First-principles data

Compound  Space group  System  Method  Remark  Result  lab value
ordered Cd0.5Hg0.5S  R3m, no. 160  (11-20) slab, slab thickness = 10.5 Å  GGA-PBE  -  surface formation energy 0.3 J/m2  -
NbMo2  P-3m1  -  PET-OMAD-S (machine-learned potential)  -  elastic tensor component C44 91.72 GPa; Poisson's ratio (Voigt–Reuss–Hill average) 0.349  -
tantalum(IV) sulfide  R-3m, no. 166  two-dimensional crystal, 5-layer-thick film  PBE+D3(BJ)  -  mean nearest-neighbor separation 2.468 Å; distance between the outermost atomic planes 26.85 Å; average layer-to-layer distance 5.937 Å  -
GeSi2N4  P21/m, no. 11  (010) slab, slab thickness = 4.5 Å  GGA-PBE  -  calculated minimum direct band gap 0.637 eV  -
GaSnTe2  P4/mmm, no. 123  -  PET-MAD-S 1.6 (machine-learned potential)  -  mean atomic volume 29 Å³ per atom  -
InGaMgO4  R3m, no. 160  neutral point defect In_Ga, 28-atom simulation cell, with respect to the elemental phases  PBE+D3  doubtful: it includes the strain energy of another functional's geometry  formation energy 1.4 eV  -
InAlO3  P63/mmc  neutral In vacancy, 30-atom cell  DFT-LDA  -  calculated widest DOS gap near the Fermi level EF 2.257 eV; calculated energy gap between occupied and unoccupied states 0.000 eV  -
Sb2SSeTe  R3m, no. 160  two-dimensional crystal, 2-layer-thick film  r2SCAN+D3(BJ)  doubtful  ionization energy 5.2 eV  -
Y3I2Cl  -  two-dimensional crystal  GGA-PBEsol  -  E_f -1.2 eV atom⁻¹  -
rhombohedral aluminium carbide  -  (11-20) slab, slab thickness = 6.7 Å  r2SCAN+D3(BJ)  -  E_vac − E_CBM 3.2 eV  -
TlAuP2  R3m  neutral Au-on-P antisite (next to 1 Au and 3 Tl), 28-atom cell  GGA-PBEsol  -  average outward breathing displacement of the defect's nearest neighbours 0.187 Å; greatest distance moved by any host atom 0.548 Å  -
Pb2SnSe3  P-1, no. 2  point defect In_Sn, substitution level 1/4  DFT-LDA  -  a 4.222 Å; unit-cell parameter b 7.288 Å; c lattice constant 11.21 Å; mean dopant–neighbour distance over the 6 closest atoms 2.946 Å; lattice volume change on a per-atom basis -0.400 %  -
LaB4C2  Amm2  Cl substituting for C, 1 in 8  GGA-PBE  -  substitution energy E_sub 0.9 eV  -
niobium phosphide  I41md, no. 109  (110) slab, slab thickness = 10.6 Å  GGA-PBE  -  work function Φ 3.9 eV  -
NbVO5  Cm  (010) surface, 3.7 Å film  RPBE  -  ionization energy 6.6 eV  -
InGaAlP3  Imm2  -  GGA-PBEsol  -  E_f -0.4 eV atom⁻¹  -
MoFe2B4  Immm  (001) surface, 18.8 Å film  GGA-PBEsol  -  mean nearest-neighbor separation 1.934 Å; slab thickness d between the centres of the outermost atoms 17.06 Å; closest atom–atom distance 1.778 Å  -
SrAl4  I4/mmm, no. 139  neutral point defect V_Al (5-fold site), 45-atom host supercell  GGA-PBEsol  -  density of states N(E) averaged over approximately EF ± 0.4 eV 0.322 states/eV per atom  -
ordered NaGa0.5Al0.5O2  Pc, no. 7  neutral point defect V_Ga, 32-atom host supercell  GGA-PBEsol  -  total spin magnetic moment of the cell 3 μB; highest spin magnetic moment among all atomic sites 0.545 μB  -
beta-titanium(III) chloride  P63/mcm, no. 193  neutral point defect V_Ti, 24-atom host supercell  r2SCAN+rVV10  doubtful: the average over energy may be far from the value at the Fermi level itself, and can even change the other way  density of states N(E) averaged over approximately EF ± 0.4 eV 0.066 states/eV per atom  -
RuGe  Pm-3m, no. 221  (110) slab, slab thickness = 12.9 Å  GGA-PBE  -  mean nearest-neighbor separation 2.582 Å; slab thickness d between the centres of the outermost atoms 10.93 Å; closest atom–atom distance 2.525 Å  -
zuktamrurite (iron diphosphide)  -  -  HSEsol  -  calculated energy gap 1.6 eV  band gap 0.37 eV
diamond-cubic Ge  Fd-3m  (001) surface, 7.2 Å film, hydrogen-capped  GGA-PBE  -  E_surf with the bulk solid and H2 molecules as reference states 0.604 J/m2  -
PbSn4SeTe4  I4mm, no. 107  (100) slab, slab thickness = 9.0 Å  r2SCAN+rVV10  -  calculated minimum direct band gap 0.732 eV  -